At the ωB97X-D3(BJ) level, the transition state of the gas-phase ligand exchange NbH3Cp2 + SiH3N(CH3)2 → NbH2(N(CH3)2)Cp2 + SiH4 (via the spin-singlet route) shows an imaginary frequency magnitude of 284 cm-1, a bond length d_Nb–Si of the additional bond between the two reacting species of 3.15 Å, an order of the additional niobium-silicon bond between the two reacting species from Mayer analysis of 0.17 and a Hirshfeld group charge Q of the atoms originating from the first reactant of 0.34 e.

According to ωB97X-D3(BJ), the transition state for the gas-phase addition reaction WOF4 + SiH4 → W(SiH3)(OH)F4 (via the spin-singlet route) has an imaginary frequency magnitude of 1415 cm-1, a bond length d_W–H of the additional bond between the two reacting species of 1.91 Å, an order of the additional tungsten-hydrogen bond between the two reacting species from Mayer analysis of 0.21 and a Hirshfeld group charge Q of the atoms originating from the first reactant of -0.16 e.